Computed values

Compound & Space group & System & Functional & Remark & Change in the rigid work of separation per Si atom (from the pure crystal's) [eV] & Peak traction (in rigid separation, estimated at r2SCAN's peak opening) [GPa] & Relative change in the peak traction (from the pure crystal's, estimated at r2SCAN's peak opening) [%] \\
\hline
titanium(III) nitride (TiN) & No. 225 & (100) cleavage through a layer of substitutional Si on Ti sites, 2.79 Si per nm² or 1 per 4 primitive cells of the plane, neutral cell, cut between atomic planes 2.12 Å apart, with Ti and N outermost on both sides & PBEsol on rescaled r2SCAN geometries & not checked against measurements & -0.06 & 34.4 & 2.6 \\